Compound	Space group	System	Method	Result
C	Fd-3m	Be on C's site next to Mg on C's site, charge -1, spin 1/2, about Cs symmetry, nucleus: Mg with 1 Be at 1.91 Å and 8 C at 1.94 to 2.57 Å, part of the defect, 2.01 Å from the atom with the most spin	PBEsol on HSE06 geometries	quadrupole coupling eQVzz/h of ²⁵Mg 14.5 MHz; net spin on the atom (in its Voronoi cell) 0.052 electrons
periclase (MgO)	-	substitutional Hg impurity at the Mg site, charge -1, spin 1/2, about Oh symmetry, nucleus: Mg with 6 O at 2.08 to 2.10 Å, 5.95 Å from the atom with the most spin, mean of 12 alike	DD-PBE0 on HSE06 geometries	quadrupole coupling eQVzz/h of ²⁵Mg -0.81 MHz; net spin on the atom (in its Voronoi cell) 0.001 electrons
4H-SiC	-	substitutional P impurity at the C site paired with a substitutional Mg impurity at the Si site, 4H polytype, charge 0, spin 1/2, on the quasi-cubic site of C and the quasi-cubic site of Si, about Cs symmetry, nucleus: Mg with 4 C at 2.03 to 2.53 Å and 1 P at 2.34 Å, part of the defect, 2.13 Å from the atom with the most spin	DD-PBE0 on HSE06 geometries	quadrupole coupling eQVzz/h of ²⁵Mg -16.0 MHz; net spin on the atom (in its Voronoi cell) 0.048 electrons
beta-Si3N4	-	substitutional P impurity at the Si site paired with a substitutional Mg impurity at the Si site, charge +1, spin 1, about C1 symmetry, nucleus: Mg with 4 N at 1.91 to 1.98 Å, part of the defect, 1.98 Å from the atom with the most spin	hybrid DFT (HSE06)	quadrupole coupling eQVzz/h of ²⁵Mg 4.97 MHz; field-gradient asymmetry η 0.42; net spin on the atom (in its Voronoi cell) -0.002 electrons; net s spin on the atom (in its PAW sphere) -0.003 electrons; net p spin on the atom (in its PAW sphere) -0.003 electrons; net d spin on the atom (in its PAW sphere) 0.001 electrons